Computed values

rutile tin(IV) oxide, -0.8% biaxial strain in the (001) plane by PBEsol -> strain component in the direction normal to (001) 0.590 %